Calculated properties

Formula  Symmetry  Case  Theory  Ionization potential (semilocal DFT) [eV]  Electron affinity χ from a semilocal functional [eV]
orthorhombic AlLa3O6  Cmc2_1  (1 1 0) facet  r2SCAN+rVV10  5.03  0.34